DFT results

Stillinger-Weber (force field) gives orthorhombic ordered Cd0.4Zn0.6S0.6Se0.4 (Imm2, No. 44) (+1% biaxial strain parallel to (010)) a strain-induced change in total energy of 1.865 meV per atom and a mean in-plane stress (negative in compression) of 1.293 GPa.

DFT-LDA gives cubic Sc4PSe3 (Pm-3m, No. 221) (-2% biaxial strain parallel to (111)) a strain-induced change in total energy of 7.279 meV per atom and a mean in-plane stress (negative in compression) of -3.140 GPa.

PET-OMAD-S+D3(BJ) (machine-learned potential) gives monoclinic BiSbSTe2 (Cm, No. 8) (-2% axial strain in the [010] direction) a strain-induced change in total energy of 1.492 meV per atom and a σ_uniaxial (tensile > 0) of -0.868 GPa.

SevenNet-0 (machine-learned potential) gives PbCdSnS3 (P3m1) (+1.5% biaxial strain in the (0001) plane, other dimensions held) a strain-induced change in total energy of 3.498 meV per atom and a mean in-plane stress (negative in compression) of 1.475 GPa.

PET-MAD-S 1.6 (machine-learned potential) predicts that monoclinic PtCaAs2O8 (C2/m, No. 12) (-1% biaxial strain parallel to (001)) has a strain-induced change in total energy of 0.963 meV per atom and a mean in-plane stress (negative in compression) of -1.185 GPa.

Hartree-Fock+SOC predicts that CdHgZn2S4 (P-42m) (+1.8% shear strain between [110] and [001]) has a strain-induced change in total energy of 0.920 meV per atom and a shear stress τ of 0.666 GPa.

r2SCAN meta-GGA gives tetragonal hafnium dioxide (HfO2) (P42/nmc, No. 137) (-3% biaxial strain parallel to (110)) a strain-induced change in total energy of 32.14 meV per atom and a mean in-plane stress (negative in compression) of -16.43 GPa.

PET-OMAD-S (machine-learned potential) gives monoclinic ordered CaTiSn0.5Si0.5O5 (C2, No. 5) (+2.25% biaxial strain parallel to (010)) a strain-induced change in total energy of 6.684 meV per atom and a mean in-plane stress (negative in compression) of 3.712 GPa.